Computed values

monoclinic AlRu7 [P2/m] by r2SCAN → Ru-site bond length averaged over the 12 nearest neighbours 2.682 angstrom
monoclinic MnRuPt2Ni2 [P2/m] by PBEsol → Ru-site bond length averaged over the 12 nearest neighbours 2.618 angstrom